DFT-r2SCAN predicts that F6 In1 Rb2 Sc1 (space group Fm-3m, No. 225) has a net magnetization of 0.0 Bohr magnetons per atom.
DFT-r2SCAN predicts that Al2 Si2 Sn1 (space group P2, No. 3) has a D_calc of 3.68 g/cm^3, an E_compound − E_competing phases of 82 meV/atom, a cohesive energy (E_coh) of 3.87 eV atom⁻¹ and a DOS at EF of 0.25 per eV per atom.
DFT-r2SCAN predicts that Al1 W3(111) surface (space group Pm-3n, No. 223) has a surface energy γ of 3.5 J m-2.
DFT-r2SCAN predicts that Al3 Fe1 Rh2 (space group P4/mmm, No. 123) has a volume per atom of 13 A^3/atom.
DFT-r2SCAN gives Li7 Sb1 Se2 (space group I4/mmm, No. 139) a shear modulus G of 29 GPa and a Young's modulus of 67 GPa.
DFT-r2SCAN predicts that C1 Ga1 Ta1 (space group Ama2, No. 40) has a formation enthalpy of -0.4 eV atom⁻¹.
r2SCAN+rVV10 predicts that Co1 Mo1 Se4 (space group Cm, No. 8) has a net magnetization of 0.0 Bohr magnetons per atom.
r2SCAN+U gives Al1 F3 Mn2 O2 (space group Pnma, No. 62) a net magnetization of 0.0 Bohr magnetons per atom.
r2SCAN+DMFT at 600 K with a fixed double counting, paramagnetic predicts that Co1 Ga6 La2 (space group Fm-3m, No. 225) (double counting: fixed, bands: r2scan, kelvin: 600) has a PM-state E_gap (DMFT) of 0.0 eV, an effective mass enhancement from dynamical mean-field theory of 1.16, a Sommerfeld parameter γ per f.u. in dynamical mean-field theory (DMFT) of 6.3 mJ/(mol K²), a DMFT long-time local moment along one axis in the paramagnetic state, maximum over sites of 0.16 Bohr magnetons and a largest DMFT instantaneous on-site magnetic moment (z component) of 1.41 Bohr magnetons.
DFT-r2SCAN predicts that Hf3 O5 (space group P-1, No. 2) has a volume per atom of 12 A^3/atom.
DFT-r2SCAN gives Al1 Fe2 Sn1 (space group Pmn21, No. 31) a D_calc of 7.28 g/cm^3, an E_compound − E_competing phases of 280 meV/atom, a cohesive energy (E_coh) of 3.94 eV atom⁻¹ and a DOS at EF of 0.44 per eV per atom.
diffusion Monte Carlo on cohesion (with LDA's fixed nodes) gives cubic cadmium difluoride a DMC cohesive energy of 3.45 eV atom⁻¹. When it is measured, the cohesive energy is 229.8 kcal/mol.
r2SCAN+rVV10 gives C5 O14 Rh4 (space group P4/nmm, No. 129) (spin polarization neglected) a calculated energy band gap of 0.7 eV.
DFT-r2SCAN predicts that N3 Sc1 Y2 (space group Pnma, No. 62) has a formation enthalpy of -1.8 eV atom⁻¹.
r2SCAN+rVV10 predicts that Al1 Bi1 Si2 (space group Pmm2, No. 25) has a volume per atom of 22 A^3/atom.
DFT-r2SCAN gives Al1 K1 Si1 (space group P4/nmm, No. 129) a net magnetization of 0.0 Bohr magnetons per atom.
DFT-HSE06 gives TeI2 (tellurium(II) iodide) (space group P42/mnm, No. 136) a calculated energy band gap of 1.4 eV.
DFT-r2SCAN gives Ag2 Cs1 F12 Fe3 (space group P1, No. 1) a net magnetization of 0.0 Bohr magnetons per atom.
DFT-r2SCAN gives Ag3 Hf1 O5 Rh1 (space group Cmc21, No. 36) a volume per atom of 14 A^3/atom.
r2SCAN+rVV10 predicts that Bi2 O6 Pt1 (space group P21/c, No. 14) has a formation enthalpy of -1.0 eV atom⁻¹.
r2SCAN+rVV10 predicts that Mg1 Sb2 Sn1 Te1 Zn1(01-13) surface (space group P3m1, No. 156) has a surface energy γ of 0.6 J m-2.
r2SCAN+rVV10 predicts that Cd1 Se2 Te1 Zn2(010) surface (space group Cc, No. 9) has a surface energy γ of 0.5 J m-2.
DFT-r2SCAN predicts that V2W2Cl9 (space group P1) has a largest atomic magnetic moment of 2.43 Bohr magnetons and a μ_0M_s of 0.00 T.
r2SCAN+rVV10 gives Al1 C3 N5 (space group P21/c, No. 14) a net magnetization of 0.0 Bohr magnetons per atom.